According to rev-vdW-DF2, MoBr3 [P63/mcm] (remark: has imaginary modes; open d shells are described poorly without a U) has an energy of a Pmmn structure above this one of 0.006 eV/atom.